First-principles data

When neutral antisite In on the Ag sublattice (In_Ag) (site 1 of 4) in Ag3GaIn2Se6 (space group C2) (24-atom simulation cell) is calculated with HSE06 hybrid DFT, the calculated largest Eg near the Fermi energy is 0.780 eV and the calculated highest occupied to lowest unoccupied eigenvalue gap is 0.780 eV.